Computed values

r²SCAN run on YbMn₂Si₂ in #139 finished: interband ε_2 at 3 eV = 14, interband ε_2 at 5 eV = 9.0